Computed values

crystal	system	functional	remark	result
oxygen vacancy near the a-ZrO2/a-Al2O3 interface	a-Al2O3 side, 4.2 Å from interface 2, site with 3 Al nearest neighbors	DFT-r2SCAN	one site in one model; includes a wider rearrangement of the stack; a lower structure may be missing; the same calculation in HSE06 missed its lab check	transition level above valence band of amorphous ZrO2 (+2/0) 3.55 eV
interstitial-type H defect near the boundary of non-crystalline ZrO2 on non-crystalline SiO2	4.6 Å inside a-ZrO2 from interface 1, coordinated by 1 O (q = +1) or 3 Zr (q = -1)	HISS	one site in one model; a metastable level in HSE06; the H stays a proton, with its electrons on the stack's own atoms; its depth differs with its charge; the same calculation in HSE06 missed its lab check	transition level above valence band of amorphous ZrO2 (0/-1) 3.16 eV